{"compound": "W(110) on ZrO2(111) (baddeleyite structure)", "method": "r2SCAN+rVV10", "equilibrium interface separation deq [angstrom]": 1.54}
{"compound": "Ba(110) on Y2SiO5(001) (X2 oxyorthosilicate structure)", "method": "r2SCAN+rVV10", "equilibrium interface separation deq [angstrom]": 2.26}
{"compound": "Bi(0001) on Al2O3(0001) (corundum structure)", "method": "r2SCAN+rVV10", "equilibrium interface separation deq [angstrom]": 2.57}
{"compound": "film of Co(0001) on Li2O(110)", "method": "r2SCAN+rVV10", "equilibrium interface separation deq [angstrom]": 2.21}
{"compound": "film of Re(0001) on Sr-terminated SrHfO3(010)", "method": "r2SCAN+rVV10", "equilibrium interface separation deq [angstrom]": 2.52}
{"compound": "film of V(110) on CaF2(111)", "method": "r2SCAN+rVV10", "equilibrium interface separation deq [angstrom]": 2.21}
{"compound": "film of TiN(001) on B-terminated AlB2(10−14)", "method": "r2SCAN+rVV10", "equilibrium interface separation deq [angstrom]": 1.51}
{"compound": "Co(0001) on KBr(001) (rock salt structure)", "method": "r2SCAN+rVV10", "equilibrium interface separation deq [angstrom]": 2.90}